Simulation summary

When vanadium incorporated on the W sublattice in 2H-WSe₂ is calculated with DD-RSH-CAM, the d_min(V–Se), q = 0 is 2.47 Å, the Δr(V) from the lattice site, q = 0 is 0.01 Å, the d_min(V–Se), q = -1 is 2.47 Å and the Δr(V) from the lattice site, q = -1 is 0.00 Å. When the aqueous oxidation of the Si-Si bond of Si(OH)F-Si on an edge of a ten-atom cage cut from silicon and capped with H, as on a (100) face (a cluster model of silicon) by peracetic acid (explicit solvation by 3 extra waters, 1 molar etchant, oxidation in more than one elementary step) is calculated with ωB97M-V/SMD//B3LYP-D4 (remark: this method missed its lab check), the E_elec(RC) rel. to isolated reactants is -45.4 kJ mol⁻¹, the E_elec rel. to isolated reactants (TS1, Si-O formation/H transfer) is -18.3 kJ mol⁻¹, the electronic energy ΔE of the addition intermediate referenced to the free reactants is -31.5 kJ mol⁻¹, the electronic energy of the second transition state relative to the separated reactants (Si-O forms, Si-Si breaks, O-O breaks and H transfer) is 7.1 kJ/mol and the electronic energy of the product complex relative to the isolated reactants is -569.4 kJ mol⁻¹. When the reaction Si-CH3 + HCl → Si-Cl + CH4 of one molecule with one Si-CH3 bond in a-SiC:H with 42 at.% H (modeled as Si₄₀C₄₄H₆₀) (one representative site: d(Si–C) = 1.89 Å, attacked Si neighbors 4 C, leaving C neighbors 3 H + 1 Si, ∠Si–C–X = 111°, 111°, 112° from this bond) is calculated with r2SCAN on r2SCAN+rVV10 geometries (remark: barely checked against measurements; the glass is a bond-switching model; probably about 0.2 eV too low, to judge by coupled cluster on molecules), the ETS (vs. free gas + empty glass) is 1.73 eV and the activation barrier ΔE‡ referenced to the molecule's most stable precursor state at the bond is 0.73 eV. We ran HSE06 on r2SCAN geometries on an O atom (bonded to 1 In, 1 Ga and 1 Zn at 1.81 to 2.05 Å) in amorphous In-Ga-Zn oxide (In:Ga:Zn = 4:2:3) (defect-free, quenched sample 6) (remark: such values missed their lab check; a learned potential made the glass) and found that its ¹⁷O quadrupolar coupling constant C_Q is 5.15 MHz. We ran r2SCAN on r2SCAN+rVV10 geometries on a surface Ir atom (bonded to 9 Ir, and to Si of the adsorbate; 0.1 Å above the adsorbate-free surface's top heavy atom; one of 2 alike) beside reacted SiH2I2 (split into SiH (on Ir), H (on Ir) and 2 × I (on Ir)) on clean (111) surface of iridium (areal coverage of 0.98 per square nanometer) (remark: other products may be lower) and found that its Bader charge on Ir in the ground state is -0.48 e, its net Bader charge of the core-ionized iridium atom, core-hole charge included is -0.59 e and its full span of initial-state Ir 4f7/2 XPS shifts within the set of like atoms (highest − lowest) is 0.09 eV. We ran optB88-vdW//rev-vdW-DF2 on N,N'-dimethylacetamidinate adsorbates on the Al/Rh-terminated RhAl(110) surface (1.77 nm² cell, Me-amd: N,N'-dimethylacetamidinate) (remark: not checked against measurements) and found that its adlayer formation energy per adsorbate at 0.6 nm⁻², from CH₄(g), NH₃(g) and H₂(g) is 2.99 eV, its adlayer formation energy per adsorbate at 1.1 nm⁻², from CH₄(g), NH₃(g) and H₂(g) is 3.00 eV, its adlayer formation energy per adsorbate at 1.7 nm⁻², from CH₄(g), NH₃(g) and H₂(g) is 3.01 eV, its adlayer formation energy per adsorbate at 2.3 nm⁻², from CH₄(g), NH₃(g) and H₂(g) is 3.00 eV, its adlayer formation energy per adsorbate at 2.8 nm⁻², from CH₄(g), NH₃(g) and H₂(g) is 3.03 eV and its adlayer formation energy per adsorbate at 3.4 nm⁻², from CH₄(g), NH₃(g) and H₂(g) is 3.05 eV. When an As dangling bond (backed by one Al, one Ga and one In) with added F near the interface of Al2O3 on As-terminated In0.5Ga0.5As(001) (site in In₀.₅Ga₀.₅As, distance to interface 2 = 0.8 Å, lower (001) face with As termination, next to Al₂O₃) is calculated with r2SCAN (remark: one site in one model; shallow levels aren't counted; a lower structure may be missing; the passivant doesn't stay bonded at the defect; the defect moves or rebonds away from this site), the stable defect charge at EF − EV = 0, with EV that of In₀.₅Ga₀.₅As is -1 e and the thermodynamically stable charge state at EF = E_CBM in In₀.₅Ga₀.₅As is -2 e. We ran PBEsol on r2SCAN+rVV10 geometries on a substitutional B–Sc pair on Ga sites at the 180° (101̄0) domain wall of wurtzite GaN (zigzag inversion domain boundary IDB*, charge state 0, defect at fractional coordinates (0.333, 0.667, 0) and (-0.333, 0.333, -0.5) of the non-polar parent cell, one defect per 99 Å² of wall) (remark: not checked against measurements) and found that its defect–domain-wall binding energy (positive = attractive) is 0.200 eV and its abs(ΔE) between the two domains is 0.071 eV.